DFT results

- 3C-SiC (space group F-43m) doped with 1.8×10²¹ cm⁻³ In occupying 3.7% of the C sites, neutral dopants arranged periodically, fixed undoped r2SCAN cell, without spin-orbit interaction: TASK on r²SCAN geometries (remark: not checked against measurements) calculated mean energy of the majority-spin In p level in the gap (above the valence band edge) 1.76 eV, calculated bottom of the majority-spin In p level in the gap (above the valence band edge) 0.84 eV, calculated top of the majority-spin In p level in the gap (above the valence band edge) 2.41 eV, filling of the majority-spin In p level in the gap 94 %, share on In of the majority-spin In p level in the gap 32 %
- 3C-SiC (space group F-43m) doped with 1.5×10²¹ cm⁻³ In occupying 3.12% of the C sites, neutral dopants arranged periodically, fixed undoped r2SCAN cell, without spin-orbit interaction: TASK on r²SCAN geometries (remark: not checked against measurements) calculated mean energy of the majority-spin In p level in the gap (above the valence band edge) 1.62 eV, calculated bottom of the majority-spin In p level in the gap (above the valence band edge) 1.25 eV, calculated top of the majority-spin In p level in the gap (above the valence band edge) 1.92 eV, filling of the majority-spin In p level in the gap 100 %, share on In of the majority-spin In p level in the gap 31 %